G0W0 from r2SCAN (with r2SCAN's spin-orbit coupling added) predicts that BaS2 (space group C2/c) has a calculated least direct gap by G0W0 with spin-orbit coupling of 3.54 eV and a calculated excess of the least direct gap over the band gap by G0W0 with spin-orbit coupling of 0.02 eV.
G0W0 from r2SCAN (with r2SCAN's spin-orbit coupling added) gives Mg2HgZnSe4 (space group I-42m) a calculated least direct gap by G0W0 with spin-orbit coupling of 2.44 eV and a calculated excess of the least direct gap over the band gap by G0W0 with spin-orbit coupling of 0.00 eV.